Compound & Symmetry & Functional & Bulk modulus (Reuss bound) at 300 K calculated with r²SCAN [GPa] \\
\hline
Li3Br2Cl & P-3m1 & r2SCAN, Reuss's bound at 300 K & 24 \\
intermetallic Dy$_2$Pt$_4$Ga$_3$ & Cmce & r2SCAN, Reuss's bound at 300 K & 141.2 \\
CaCd$_3$Ge$_4$P$_8$ & P$\bar{4}$ & r2SCAN, Reuss's bound at 300 K & 66.4 \\
intermetallic Tm$_2$NiPd$_3$In$_2$ & Pn$\bar{3}$m & r2SCAN, Reuss's bound at 300 K & 113.6 \\
intermetallic Ca$_2$ErGa$_3$ & Cmcm & r2SCAN, Reuss's bound at 300 K & 45.9 \\
Tm$_2$NiAs$_2$ (thulium nickel arsenide) & P6$_3$/mmc & r2SCAN, Reuss's bound at 300 K & 103.1 \\
ScCoC$_2$ (scandium cobalt carbide) & Amm2 & r2SCAN, Reuss's bound at 300 K & 167.5 \\
Zn$_5$I$_2$O$_{12}$ & R$\bar{3}$ & r2SCAN, Reuss's bound at 300 K & 127.5 \\